First-principles data

Compound  Space group  Case  Method  Remark  Result
monoclinic Co3Cu7  #12  -  PET-OMat-S (machine-learned potential)  -  volume 11.6 Å³ per atom
rhombohedral Sr2CoGe  #160  +1% strain applied along the [0001] axis  SG4  doubtful  mean Fermi velocity 2.633 10⁵ m/s
trigonal Ge2HgS2Te  #164  1.5 GPa  optB86b-vdW  -  density of states within about 0.2 eV of the Fermi level 0.194 states/eV per atom
tetragonal YHf2NbO8  #119  -  RS-DDH  -  calculated band gap 4.62 eV